| crystal | space group | theory | mass per unit volume [g/cm³] | decomposition energy (negative if stable) [meV atom⁻¹] | cohesive energy [eV/atom] |
|---|---|---|---|---|---|
| Tl2HgS2 | P-1 | r²SCAN | 7.58 | 35 | 2.44 |